Compound; Space group; Case; Functional; Result
PbFBr; -; freestanding sheet, on the lattice of PbFI; HSE03; ionisation energy 7.7 eV
cubic SrMoS3; Pm-3m, cubic; at 6 GPa; r2SCAN; electronic DOS in a window of about ±0.2 eV centered on the Fermi energy 0.458 states/eV per atom
monoclinic GaAl5P4As2; Cm, monoclinic; +2% biaxial strain in the (001) plane, other dimensions held; r2SCAN; "harmonic mean of the directional hole effective masses 0.358 m0; strain energy per atom 10.16 meV per atom; average of the two in-plane principal stresses (tension taken as positive) 3.713 GPa"
Sn6Ge2TeSe7; I4/mmm; -; PET-OMAD-S (machine-learned potential); ΔHf -0.4 eV/atom
monoclinic Mn3Pd7; C2/m, monoclinic; spins ferromagnetic; r2SCAN; "electronic DOS in a window of about ±0.4 eV centered on the Fermi energy 0.571 states/eV per atom; spin polarization P close to the Fermi level -7.92 %; maximum local spin moment 4.147 μ_B"
NbRh3; P63/mmc; -; rSCAN; computed energy gap 0.0 eV
HgIn4As4S; R3m; -; r2SCAN; "volumetric mass density 5.855 g/cm3; mean nearest-neighbor separation 2.595 angstrom; lattice parameter a 4.306 angstrom; c 52.54 angstrom; average In-site bond length (4 nearest neighbors) 2.629 angstrom"
EuCuTeF; P4/nmm; -; vdW-DF2; magnetic moment 1.8 μB per atom